DFT results

According to r2SCAN on HSE06 geometries, a complex of an interstitial nickel atom and substitutional sulfur (Ni_i–S_Si) in Si-I (q = +1, S = 1/2, approximately C1 symmetry) has a total spin population on the Ni atoms of 0.19 electrons, a total spin population on the S atoms of 0.07 electrons and a total spin population on the Si atoms of 0.74 electrons.
At the HSE06 level, a nickel substitutional on titanium (NiTi) in anatase (TiO2) (Q = +2, S = 1, ~C2) (remark: a lower, rearranged state exists) shows a total spin population on the Ni atoms of 0.00 electrons, a total spin population on the O atoms of 2.06 electrons and a total spin population on the Ti atoms of -0.06 electrons.